Calculated properties

DFT (r2SCAN) run on monoclinic ordered In0.4Ga0.4Al0.2P [Cm, no. 8], neutral P monovacancy (V_P) (next to 2 Ga and 2 In), supercell size: 30 atoms finished: calculated widest gap near the Fermi level = 1.200 eV, calculated gap between filled and empty levels = 0.000 eV
MACE-MPA-0 (machine-learned potential) run on orthorhombic YMnCo [Imma, no. 74], neutral Co monovacancy (V_Co), 36 atoms per supercell, pure elements as reference finished: defect formation energy = 1.9 eV
TPSS run on tetragonal ordered Sc0.75In0.25N [P4/mmm, no. 123], Si on the N site (Si_N) (site 2 of 3), -2.4% (001) epitaxial strain, dopant fraction 1/16 finished: calculated gap between filled and empty levels = 0.000 eV
DFT (PBE) run on trigonal SrZn2Sb2 [P-3m1, no. 164], Au on the Zn site (Au_Zn), 1 out of 12 (remark: doubtful) finished: density of states within about 0.4 eV of the Fermi level = 0.137 states/eV per atom
DFT (r2SCAN) run on tetragonal BaLi2GeS4 [I-42m, no. 121], (100) facet, 16.7 Å thick film finished: mean distance to the nearest neighbour = 2.400 Å, distance between the film's outermost nuclei = 16.01 Å, shortest distance between two atoms = 2.192 Å
HSEsol run on Si6CGe5 [Pmm2], Sb substituting for Si (site 2 of 4), 1 in 12 (remark: doubtful: the step to a band edge, which was taken from another method's bands, may not hold here) finished: calculated gap between filled and empty levels = 0.000 eV
DFT (PBE) run on W2Nb2C3 [I4/mmm], neutral O interstitial, 35-atom cell finished: density of states within about 0.4 eV of the Fermi level = 0.437 states/eV per atom
DFT (PBEsol) run on hexagonal InN, (11-20) facet, 7.1 Å thick film finished: mean distance to the nearest neighbour = 2.099 Å, distance between the film's outermost nuclei = 5.406 Å, shortest distance between two atoms = 2.064 Å
HSEsol run on tetragonal Y7ScIn4N12 [I4/mmm, no. 139] (remark: doubtful: it includes the strain energy of another functional's geometry) finished: energy of mixing from Sc2InN3 and Y2InN3 in the P4/mmm structure = 17.38 meV/atom
DFT (PBEsol) run on trigonal RuAl2 [P-3m1, no. 164], (10-10) facet, 14.8 Å thick film finished: work function = 4.3 eV
DFT (PBEsol) run on cubic TiCo [Pm-3m, no. 221], (110) facet, 12.5 Å thick film finished: work function = 4.2 eV
DFT (PBEsol) run on A15 Nb3Ge, neutral Ge monovacancy (V_Ge), niobium-rich, 32 atoms/cell finished: defect formation energy = 3.3 eV